lanthanum aluminum chromium oxide La2AlCrO6 (C2/m, No. 12)
functional: r2SCAN+U
calculated smallest direct gap: 3.48 eV

CsPdCl3 (Pm-3m)
functional: DFT-HSE06
calculated smallest direct gap: 2.17 eV

francium sodium antimonide Fr2NaSb (P63/mmc, No. 194)
functional: DFT-HSE06
calculated smallest direct gap: 0.73 eV
calculated Eg^SOC: 0.53 eV
calculated smallest direct gap including spin–orbit coupling (SOC): 0.53 eV

thallium plutonium fluoride TlPuF4 (P4/mmm, No. 123)
functional: DFT-HSE06
calculated smallest direct gap: 2.75 eV

silver cobalt platinum oxide AgCoPtO4 (Imma, No. 74)
functional: DFT-HSE06
calculated smallest direct gap: 2.57 eV
calculated Eg^SOC: 2.42 eV

C6H10GdN3O11P2 (C2/c, No. 15)
functional: DFT-HSE06
calculated smallest direct gap: 4.94 eV

C13H8ClF2NO (P-1)
functional: DFT-HSE06
calculated smallest direct gap: 3.81 eV
calculated Eg^SOC: 3.80 eV

CsVO2(NO3)2 (P212121, No. 19)
functional: DFT-HSE06
calculated smallest direct gap: 3.16 eV
calculated Eg^SOC: 3.16 eV

calcium lanthanum titanium oxide CaLaTi2O6 (P2, No. 3)
functional: DFT-HSE06
calculated smallest direct gap: 1.12 eV

potassium thallium chromium bromide K2TlCrBr6 (P21/c, No. 14)
functional: r2SCAN+U+rVV10
calculated smallest direct gap: 1.86 eV
calculated Eg^SOC: 1.79 eV

lithium thallium scandium bromide LiTlScBr5 (C2/c, No. 15)
functional: r2SCAN+rVV10
calculated smallest direct gap: 2.91 eV
calculated Eg^SOC: 2.88 eV

C10H12N4O4 (P21, No. 4)
functional: DFT-HSE06
calculated smallest direct gap: 4.80 eV
calculated Eg^SOC: 4.76 eV

sodium manganese uranium nitride Na2MnUN4 (P2/m, No. 10)
functional: DFT-HSE06
calculated smallest direct gap: 1.55 eV

β-nickel oxalate
functional: DFT-HSE06
calculated smallest direct gap: 5.18 eV

C12H10N10Zn (P-1)
functional: DFT-HSE06
calculated smallest direct gap: 4.36 eV
calculated Eg^SOC: 4.32 eV

CmO(OH) (P21/m)
functional: DFT-HSE06
calculated smallest direct gap: 4.49 eV
calculated Eg^SOC: 4.00 eV

RaCr(AsO4)2 (C2/m, No. 12)
functional: DFT-HSE06
calculated smallest direct gap: 2.44 eV
calculated Eg^SOC: 2.41 eV

γ-indium(III) selenide (P61, No. 169)
functional: r2SCAN+rVV10
calculated smallest direct gap: 1.50 eV
lab value: band gap = 2.0 eV (γ, approximate)

CsLu(BH4)4 (I41/a, No. 88)
functional: DFT-r2SCAN
calculated smallest direct gap: 6.75 eV

lanthanum manganese indium selenide LaMnInSe3 (P21/m, No. 11)
functional: DFT-HSE06
calculated smallest direct gap: 2.10 eV

aluminum telluride Al2Te5 (I4/m, No. 87)
functional: DFT-HSE06
calculated smallest direct gap: 2.01 eV
calculated Eg^SOC: 1.58 eV
calculated smallest direct gap including spin–orbit coupling (SOC): 1.86 eV

thallium manganese scandium sulfide TlMnScS3 (Cmcm, No. 63)
functional: DFT-HSE06
calculated smallest direct gap: 2.50 eV
calculated Eg^SOC: 2.37 eV

Rb3K(SeO3)2 (P-3m1, No. 164)
functional: DFT-r2SCAN
calculated smallest direct gap: 4.92 eV

Ba4ZrO6 (R-3c)
functional: GW (G₀W₀@r2SCAN)
calculated smallest direct gap: 4.99 eV
spectral weight of the quasiparticle peak at the VBM: 0.76
renormalisation factor Z at the conduction-band minimum: 0.83
calculated Eg^SOC: 4.99 eV
calculated smallest direct gap including spin–orbit coupling (SOC): 4.99 eV